Computed values

PBEsol on HSE06 geometries gives a cadmium substitutional on aluminum (CdAl) in corundum (alumina) (charge 0, spin 1/2, about C1 symmetry, nucleus: Al with 6 O at 1.84 to 1.97 Å, 1.89 Å from the atom with the most spin) a ²⁷Al quadrupolar coupling constant of -2.50 MHz and an integrated spin magnetization in the atom's Voronoi volume of -0.002 electrons.
DD-PBE0 on HSE06 geometries gives the hafnium–yttrium complex (HfAl–YAl) in w-aluminum nitride (charge -1, spin 1, about Cs symmetry, nucleus: Al with 4 N at 1.80 to 1.92 Å, 3.27 Å from the atom with the most spin, mean of 2 alike) a ²⁷Al quadrupolar coupling constant of -5.38 MHz and an integrated spin magnetization in the atom's Voronoi volume of 0.016 electrons.